According to PBEsol, ErAlH6 (R-3m, rhombohedral) has a net spin moment of 0.37 Bohr magnetons per atom. According to OFR2, Fe3CoSi4 (R3, rhombohedral) has a net spin moment of 0.32 Bohr magnetons per atom. According to r2SCAN+D3(BJ), V2Sn3Se10 (C2/m, monoclinic) has a net spin moment of 0.13 Bohr magnetons per atom. At the r2SCAN+rVV10 level, MnGeTe4 (C2/m, monoclinic) shows a net spin moment of 0.43 Bohr magnetons per atom. At the HSE06 level, RuPd8 (I4/mmm, tetragonal) shows a net spin moment of 0.69 Bohr magnetons per atom. At the BEEF-vdW level, TaCo4Cu (F-43m, cubic) (+1.5% biaxial strain in the (001) plane) (remark: doubtful) shows a net spin moment of 0.49 Bohr magnetons per atom. At the r2SCAN level, NaCrO2 (C2/m) (on the lattice of InCrO2) shows a net spin moment of 0.00 Bohr magnetons per atom. At the revTPSS level, PtNO2F6 (Cmmm, orthorhombic) shows a net spin moment of 0.10 Bohr magnetons per atom. At the LDA+U level, Ba3MnSb2O6 (P-3m1) (at 9 GPa) shows a net spin moment of 0.38 Bohr magnetons per atom. At the rev-vdW-DF2 level, CrMn2I6 (C2/m, monoclinic) shows a net spin moment of 1.55 Bohr magnetons per atom. According to HSE03, Mo2Co5Ni (Amm2) has a net spin moment of 0.69 Bohr magnetons per atom. At the M06-SX level, LiP2VS6 (P2/c, monoclinic) (remark: not the ground state) shows a net spin moment of 0.20 Bohr magnetons per atom. At the PBEsol level, FeMnCo2Pt8 (P-31m, trigonal) (on the lattice of FeMnCo2Ni8) (remark: doubtful: the cells may be in different spin or electronic states, so their differences needn't come from the stated change) shows a net spin moment of 0.26 Bohr magnetons per atom. According to MS-PBEl, CoPd5 (R32, rhombohedral) (at 6 GPa) has a net spin moment of 0.67 Bohr magnetons per atom. According to TASK, LaNiO6Br (P312, trigonal) (spins parallel) has a net spin moment of 0.22 Bohr magnetons per atom. At the HSE06 level, PbMoF6 (P312) (-1.5% uniaxial strain along [0001]) shows a net spin moment of 0.25 Bohr magnetons per atom. At the rev-vdW-DF2 level, VPtS2Se2 (Pm, monoclinic) shows a net spin moment of 0.16 Bohr magnetons per atom. At the HSE06 level, BaCdMnO4 (Fmm2, orthorhombic) shows a net spin moment of 0.00 Bohr magnetons per atom. At the PBEsol level, hexagonal Ni3In (spins alternating (0001) planes) shows a net spin moment of 0.00 Bohr magnetons per atom. According to PBEsol, MnTe (R-3m, rhombohedral) has a net spin moment of 0.00 Bohr magnetons per atom. According to PBEsol, layered LiNiO2 (R-3m, rhombohedral) has a net spin moment of 0.25 Bohr magnetons per atom. At the SCAN+rVV10 level, Mo3Co4Sn2 (P-3m1, trigonal) (+3.38% shear strain between [1-100] and [0001]) shows a net spin moment of 0.75 Bohr magnetons per atom. At the PBEsol level, GdScP2 (R-3m, rhombohedral) shows a net spin moment of 1.74 Bohr magnetons per atom. According to HSE06, Mn2Hg2S3Te (Pmmm) (remark: not the ground state) has a net spin moment of 1.24 Bohr magnetons per atom.